Calculated properties

Task: estimate the r2SCAN result for Sr8Co3MnGa4As4O12 in P-42m.
Answer: modulus of rigidity 57 GPa and elastic modulus 142 GPa

Task: estimate the r2SCAN result for Cu2SiSeS2 in Imm2.
Answer: modulus of rigidity 36 GPa and elastic modulus 94 GPa

Q: What does r2SCAN give for FeBeSi in I4mm?
A: The modulus of rigidity is 189 GPa and the elastic modulus is 440 GPa.

Task: estimate the r2SCAN result for Mn2Ni5Ga in I4/mmm.
Answer: modulus of rigidity 86 GPa and elastic modulus 221 GPa

Task: estimate the r2SCAN result for LaMgSi2 in Cmmm.
Answer: modulus of rigidity 57 GPa and elastic modulus 137 GPa

Task: estimate the r2SCAN result for cubic perovskite strontium cobaltite.
Answer: modulus of rigidity 78 GPa and elastic modulus 201 GPa

Task: estimate the r2SCAN+U result for La4MgTi3O12 in P-1.
Answer: modulus of rigidity 79 GPa and elastic modulus 204 GPa

Q: What does r2SCAN give for Ti5Mn4 in R-3?
A: The modulus of rigidity is 50 GPa and the elastic modulus is 121 GPa.